We ran r2SCAN+rVV10 on a free-standing (100) film of 8 cation layers cut from body-centred tetragonal (P42/mnm) ZnO (pristine surface, indexed using lattice parameters 5.5, 5.5 and 3.3 Å) (remark: this method missed its lab check) and found that its relative change in interlayer spacing from the bulk value for cation layers 1 and 2 (layer 1 at the surface, mean of the two faces) is -4.6 %, its relative change in interlayer spacing from the bulk value for cation layers 2 and 3 (layer 1 at the surface, mean of the two faces) is -0.9 %, its relative change in interlayer spacing from the bulk value for cation layers 3 and 4 (layer 1 at the surface, mean of the two faces) is -0.1 % and its relative change in interlayer spacing from the bulk value for cation layers 4 and 5 (layer 1 at the surface, mean of the two faces) is -0.1 %.